{"formula": "Sc₄ZrN₅ (001) surface", "sg": "I4/mmm", "case": "slab: large", "xc": "r2SCAN", "r²SCAN adsorption energy of O [eV]": 0.05}